formula	symmetry	case	method	result
monoclinic Li$_{2}$CrI$_{4}$	C2/m	-	SevenNet-l3i5 (machine-learned potential)	volume 31.5 Å³/atom
tetragonal YLuSb	P4/nmm	lattice parameters set to YScSb values	PET-MAD-S 1.6 (machine-learned potential)	shear modulus (Hill average) 36.62 GPa; Young's modulus (Hill average) 94.53 GPa; elastic constant C11 100.7 GPa; elastic constant C12 74.85 GPa; elastic constant C13 39.25 GPa; elastic constant C33 173.5 GPa